DFT results

formula	space group	system	method	remark	result
surface-bound NH₃ on the mixed Al/Sc-terminated (111) plane of Al₃Sc	-	1.16 nm² cell	r2SCAN+rVV10//rev-vdW-DF2	not checked against measurements	mean adsorption energy (per adsorbate, negative for favorable adsorption) at a surface density of 0.9 nm⁻² -1.11 eV; mean adsorption energy (per adsorbate, negative for favorable adsorption) at a surface density of 3.4 nm⁻² -0.96 eV; mean adsorption energy (per adsorbate, negative for favorable adsorption) at a surface density of 4.3 nm⁻² -0.79 eV; mean adsorption energy (per adsorbate, negative for favorable adsorption) at a surface density of 5.2 nm⁻² -0.66 eV
bilayer H-MoTe₂ with 3R-type AbA BcB stacking	-	sites lettered from the bottom, anions in capitals, doped by two symmetric gates, carriers at 300 K, atoms held fixed	DFT-LDA	not checked against measurements	n_1/n_tot (layers numbered from the bottom) at electron doping n_tot = 0.3×10¹³ cm⁻² 0.60; n_2/n_tot (layers numbered from the bottom) at electron doping n_tot = 0.3×10¹³ cm⁻² 0.40; n_1/n_tot (layers numbered from the bottom) at electron doping n_tot = 1×10¹³ cm⁻² 0.60; n_2/n_tot (layers numbered from the bottom) at electron doping n_tot = 1×10¹³ cm⁻² 0.40; n_1/n_tot (layers numbered from the bottom) at electron doping n_tot = 3×10¹³ cm⁻² 0.58; n_2/n_tot (layers numbered from the bottom) at electron doping n_tot = 3×10¹³ cm⁻² 0.42
SiI₃CH₂CHCH₂ adsorbate on PtSi(011) with Si termination, indexed with axes b < a < c	-	-	detailed balance with unit sticking on rev-vdW-DF2	this method missed its lab check on binding energies	lg(k_des/s⁻¹) at T = 200 °C -0.8; lg(k_des/s⁻¹) at T = 300 °C 2.8; lg(k_des/s⁻¹) at T = 400 °C 5.3
amorphous SiO_x network with stoichiometry x = 1.75 (represented by Si₄₀O₇₀)	-	reaction Si-Si + HF → Si-F + H-Si of one molecule with one Si-Si bond, mean over 3 typical bonds	PBE0-D3(BJ) on r2SCAN+rVV10 geometries	the same calculation in r2SCAN+rVV10 missed its lab check on reaction energies; the glass is a bond-switching model; many such bonds gave no path	net reaction energy E_rxn (reference: molecule in vacuum and empty glass matrix, negative values favorable) -0.68 eV
AsH₃/Si(100)-(2×1)-F (one F bonded to each dimer atom)	-	coverage 0.85 per nm², intact	r2SCAN+rVV10	-	closest nonbonded contact between adsorbate As and surface F 2.99 Å; largest change in arsenic-hydrogen bond length on adsorption -0.008 Å
gas-phase reaction AuMe(CO) → AuMe + CO	-	-	a collision-limit estimate on ωB97M(2)//PBE0-D3(BJ)	not checked against measurements	common logarithm of an upper bound on the high-pressure-limit rate constant in s⁻¹ at 200 °C 1.8; common logarithm of an upper bound on the high-pressure-limit rate constant in s⁻¹ at 300 °C 4.5; common logarithm of an upper bound on the high-pressure-limit rate constant in s⁻¹ at 400 °C 6.4
an isolated pair of neutral Ar and Re atoms	-	lowest electronic state found, classical scattering by the repulsive part of the potential, by centre-of-mass energy	scalar-relativistic r2SCAN	not checked against measurements	momentum-transport cross section for collisions at 100 eV 4.24 Å²; momentum-transport cross section for collisions at 300 eV 2.62 Å²; momentum-transport cross section for collisions at 1000 eV 1.42 Å²; momentum-transport cross section for collisions at 3000 eV 0.733 Å²
elementary step Si₂Cl₆* → SiCl₂SiCl₃* + Cl* on the Si termination of CoSi₂(111) at 2.7 nm⁻² Co precoverage	-	1.12 nm² cell	r2SCAN+rVV10//rev-vdW-DF2	the same calculation in rev-vdW-DF2 missed its lab check on clean surfaces' barriers; may include the slab's own magnetism; an adsorbate has partly split; DFT didn't follow the whole path; the saddle is mainly another motion than the bond's breaking	Ea,rev (from separately adsorbed products) 1.74 eV
reaction chain-C6* → 2 CCC* on Al/Ir-terminated IrAl(110)	-	chain-C6: a chain of bare carbon atoms	harmonic transition-state theory on optB88-vdW//rev-vdW-DF2	the same calculation in rev-vdW-DF2 missed its lab check on barriers	log10 kf(200 °C) in s⁻¹ -6.8; log10 kf(300 °C) in s⁻¹ -3.5; log10 kf(400 °C) in s⁻¹ -1.1; log10 of the reverse rate constant in s⁻¹ at 300 °C, per site at unit coverages 4.1
ruthenium metal	P6₃/mmc, hexagonal	free-standing 0.61 nm diameter [10-10] nanowire, 10 atoms per repeat, 300 K, current along the wire	PBEsol on rescaled r2SCAN geometries	not checked against measurements; functionals differ widely on its moments	conductance in the ballistic limit 3.15 G₀; area-normalized ballistic conductance 0.854 ×10¹⁵ S/m²; conductance per unit cross section relative to bulk in the ballistic limit 0.603; bulk-normalized conductivity (CRTA, same τ as bulk) 0.219; majority-spin fraction of the ballistic conductance 45 %
gaseous GeH2(OMe2)⁺	-	doublet, cation of: (dimethyl ether)dihydridogermanium	ωB97X-D3(BJ)	-	charge on the Ge atom from Hirshfeld population analysis (HPA) 0.51 e; Hirshfeld charge per terminal H on the central Ge atom 0.00 e; Hirshfeld charge on the dimethyl ether ligand 0.49 e; unpaired spin population on germanium from Hirshfeld analysis 0.76; Hirshfeld spin population on each terminal H atom bonded to the central Ge 0.08; Hirshfeld spin population on the dimethyl ether ligand 0.07
polar orthorhombic (Pca21) HfO2	-	(111) film at +2% biaxial strain	HSE06 on r2SCAN+rVV10 geometries	not checked against measurements	calculated band-gap energy 6.1 eV
non-crystalline In–Ga–Zn oxide with [In]:[Ga]:[Zn] = 2:1:2	-	O atom (bonded to 3 In and 1 Zn; 2.69 Å from the defect) at an O vacancy holding one H (charge -1; as H on metal; the missing O was bonded to 1 In, 1 Ga and 1 Zn; nearest metals Ga at 1.9 Å, Zn at 1.9 Å, In at 2.2 Å, In at 3.5 Å and Ga at 3.5 Å)	LAK on r2SCAN geometries	such values missed their lab check; a learned potential made the glass; it may ionize in a larger cell; metals trap two of the electrons, and in HSE06 such forms are almost never as stable as charge +1	NQCC C_Q for ¹⁷O 1.65 MHz
bilayer α-In₂Se₃ with oppositely polarized layers (tetrahedral sides outward) sliding from AbBcA BaCcB into AbBcA CbAaC registry	-	at -1% biaxial strain, sites lettered from the bottom, anions in capitals	r2SCAN+rVV10	not checked against measurements; a layer's own planes slip at some shifts, so it may keep its form only by symmetry	a (constrained to the lattice constant of an identically strained monolayer) 3.987 Å; change in the electrostatic potential offset (upper vacuum plateau minus lower) -33.6 mV; 2D switchable OOP polarization (half the absolute change in dipole moment per area) 0.149 pC/m; interlayer binding energy Eb 16.21 meV Å⁻²; peak shear stress between the layers 322 MPa
wurtzite Ga₀.₇₅Sc₀.₂₅N containing 4.17 at.% indium relative to total cations	-	stress-free, one quasi-random Ga34Sc12In2N48 cell	r2SCAN+rVV10	-	mean basal-plane Born effective charge of Ga (⊥ c) 2.70 e; average cc component of the Born effective charge tensor of Ga 2.79 e; mean basal-plane Born effective charge of Sc (⊥ c) 3.02 e; average cc component of the Born effective charge tensor of Sc 3.30 e; mean basal-plane Born effective charge of In (⊥ c) 2.77 e; average cc component of the Born effective charge tensor of In 2.95 e
β-Si₃N₄ (0001) facet functionalized with NH₂ at 6.0/nm² and NH at 6.0/nm²	-	Cl atom (in C3H7Cl2Si; bonded to Si; one of 2 alike) of the adsorbed product of the step N-H* + Si(nPr)Cl3 → N-Si(nPr)Cl2* + HCl, coverage 0.67 per nm²	r2SCAN on r2SCAN+rVV10 geometries	the product may have lower forms	initial-state Bader charge of Cl (no core hole) -0.78 e; Bader charge on core-ionised Cl, counting the hole's positive charge 0.00 e; Bader electron gain ΔN of the adsorbate in response to core ionization (overestimates the transferred charge) 0.15; range of initial-state Cl 2p3/2 core-level shifts among like atoms (max − min) 0.24 eV
Heusler Pd₂ScSn	-	r2SCAN structure	DFT (PBEsol)	-	Sharvin conductance per unit area through the (001) plane 0.499 ×10¹⁵ S/m²; Sharvin conductance per unit area through the (110) plane 0.539 ×10¹⁵ S/m²; Sharvin conductance per unit area through the (111) plane 0.555 ×10¹⁵ S/m²
tantalum heminitride	P3̄1m, trigonal	chlorine interstitial migration, at rest Cl takes a site of N and pushes that atom out, at the highest saddle for diffusion within the (001) plane, Cl next to 6 Ta and 4 N	r2SCAN meta-GGA	-	shortest Cl-Ta interatomic distance 2.28 Å; shortest Cl-N interatomic distance 2.65 Å; Cl offset from the nearest ideal Ta position 1.74 Å; Cl jump distance 1.37 Å
carborundum	P6₃mc, hexagonal	triple Shockley stacking fault (5,3) on (0001), 4H polytype, Zhdanov numbers counted towards the Si face	PBEsol on r2SCAN geometries	-	electron potential-energy step across the fault, towards the cation face -0.249 eV
H₃PO₄-facilitated water attack on cluster-modeled SiCN (Si(NH₂)₃-N(CH₃)₂) with Si-N bond rupture in an aqueous medium	-	3 further explicit waters, etchant at 1 mol/L, associative path	PBE0-D3(BJ)/SMD//B3LYP-D4	this method missed its lab check	Gibbs free energy change from the separated reactants to the product complex at 25 °C -155.9 kJ/mol
gas-phase reaction Ge(nBu)Cl3 → GeHCl3 + C4H8	-	C4H8: 1-butene	transition-state theory on PBE0-D3(BJ)	not checked against measurements	log10(k∞/s⁻¹) at 200 °C -22.2; log10(k∞/s⁻¹) at 300 °C -16.0; log10(k∞/s⁻¹) at 400 °C -11.6
initially bare Cu(111), after adding 9.1 Cl per nm²	-	one impact of a neutral 50 eV Ar atom, incident along the normal, aimed at a point 0.1 Å from the middle of the widest gap between the top atoms, on a line that passes 0.09 Å from Cu 0.5 Å below the top and 1.39 Å from Cu 2.5 Å below the top, slab at 0 K	PBEsol on r2SCAN geometries	not checked against measurements; the pseudopotentials make the closest collision's repulsion too high; collision chains can meet their periodic images in this cell; one trajectory, not a mean	net energy change of the relaxed slab plus any departed species at rest, relative to the pristine slab and the free projectile 4.10 eV
interstitial H in loosely packed, low-density amorphous InGaZnO₄ (4.75 g/cm³)	-	charge -1, as a hydroxyl whose O is bonded to Ga at 1.83 Å, Zn at 2.01 Å, with the next O 1.91 Å from H	r2SCAN meta-GGA	a learned potential made the glass; this method's wavenumbers just missed their lab check	O-H stretching vibration wavenumber without anharmonic correction 3556 cm⁻¹; O-H bond length 0.975 Å; net atomic charge of H from Bader analysis 0.60 e
amorphous Zn2SiO4	-	reaction Zn-O + H2O → Zn-OH + H-O of one molecule with one Zn-O bond, at one 1.93 Å bond picked for a low transition state, with the attacked Zn bonded to 4 O, and the leaving O to 1 Si and 2 Zn at angles of 107° and 117° to the bond, at the transition state	r2SCAN+rVV10	a learned potential made the glass; other bonds change too; the attacked bond doesn't fully break	Bader charge on the attacked Zn atom 1.35 e; atoms-in-molecules (AIM) net charge of the leaving oxygen -1.47 e; Bader charge on the O atom of the molecule -1.31 e; Bader charge on the transferred H atom 0.68 e
interstitial H near the interface of amorphous Al2O3 on amorphous InGaZn4O7	-	3.9 Å into the amorphous Al2O3 from interface 1, bonded to 1 O at charge +1, bonded to 2 Al at charge -1	HSE06 hybrid DFT	one site in one model; one charge is only metastable; this method missed its lab check; includes rebonding	mass-weighted atomic displacement on charge capture or emission, ΔQ (+1/-1) 12.8 amu^½ Å
hydrogenated amorphous silicon, with 10% H (modelled as H12Si108)	-	reaction Si-Si + H2O → Si-OH + H-Si of one molecule with one Si-Si bond, mean over 3 typical bonds	PBE0-D3(BJ) on r2SCAN+rVV10 geometries	barely checked against measurements; a learned potential made the glass; probably about 0.2 eV too low, to judge by coupled cluster on molecules; many such bonds gave no path; at some sites a higher saddle may lie on the way	reaction barrier measured from the molecule's most stable state beside the bond 1.13 eV
OsAl	Pm-3m	interstitial N, most stable site, N next to 2 Al and 4 Os	r2SCAN meta-GGA	-	shortest N-Al interatomic distance 1.83 Å; shortest N-Os interatomic distance 2.14 Å; N offset from the nearest ideal Al position 1.50 Å
initially bare rutile TiO2(110), after adsorbing 3.5 HBr per nm²	-	1.15 nm² cell	r2SCAN+rVV10	sensitive to the slab's thickness	ΔE_vac vs. the unmodified surface (referenced to the potential deep in the slab) 0.61 eV
the gas-phase reaction Ge(NMe2)2(OH)2 → Ge(NMe2)2(OH) + OH	-	-	a collision-limit estimate on PBE0-D3(BJ)	not checked against measurements	common logarithm of an upper bound on the high-pressure-limit rate constant in s⁻¹ at 200 °C -27.0; common logarithm of an upper bound on the high-pressure-limit rate constant in s⁻¹ at 300 °C -19.0; common logarithm of an upper bound on the high-pressure-limit rate constant in s⁻¹ at 400 °C -13.5
gas-phase dissociative electron attachment e⁻ + In(C5Me5)Me2 → InMe2 + C5Me5⁻	-	-	r2SCAN-D4//ωB97X-D3(BJ)	not checked against measurements	thermochemical reaction threshold ΔE(0 K) 0.92 eV
gaseous HNC	-	name: hydrogen isocyanide	binary-encounter-Bethe (BEB) theory on Hartree-Fock orbitals with an ωB97M-V threshold	-	peak electron-impact total ionization cross section (TICS) 3.64 Å²
Pca2₁ HfO₂ with 6.25% Sr on cation sites, compensated by vacancies on 3.12% of O sites	-	stress-free, one quasi-random Hf30Sr2O62 cell, single domain, axis 1 the long one and 3 along the polarization as counted from fluorite	DFT-LDA	not checked against measurements	elastic constant C11 383 GPa; elastic constant C22 361 GPa; elastic constant C33 363 GPa; elastic constant C23 124 GPa; elastic constant C13 127 GPa; elastic constant C12 154 GPa